{"compound": "Zn6Sb", "space_group": "P4/mmm", "method": "DFT-r2SCAN", "reflectivity for light of wavelength 450 nm [%]": 66, "reflectivity for light of wavelength 550 nm [%]": 70, "reflectivity for light of wavelength 633 nm [%]": 77, "reflectivity for light of wavelength 650 nm [%]": 77}
{"compound": "La₄AgN₂", "space_group": "Cmcm, orthorhombic", "method": "DFT-r2SCAN", "plasma energy ħω_p [eV]": 2.19, "square root of the mean-square Fermi velocity [×10⁵ m/s]": 2.66, "figure of merit ρ0λ [×10⁻¹⁶ Ω m²]": 29.2, "smallest principal plasma frequency [eV]": 1.83, "maximum plasma frequency [eV]": 2.44, "resistivity–mean free path product along the best axis [×10⁻¹⁶ Ω m²]": 22.6}
{"compound": "Sr₄CuAg₃", "space_group": "Pmm2, orthorhombic", "method": "DFT-r2SCAN", "stiffness coefficient c11 [GPa]": 44.3, "stiffness coefficient c12 [GPa]": 24.7, "stiffness coefficient c13 [GPa]": 20.4, "stiffness coefficient c22 [GPa]": 51.5, "stiffness coefficient c23 [GPa]": 22.9, "stiffness coefficient c33 [GPa]": 40.9}
{"compound": "Sr₆CuRu₂O₁₂", "space_group": "C2/m, monoclinic", "method": "DFT-r2SCAN", "energy separation to the next valence band of the same spin [eV]": 0.47}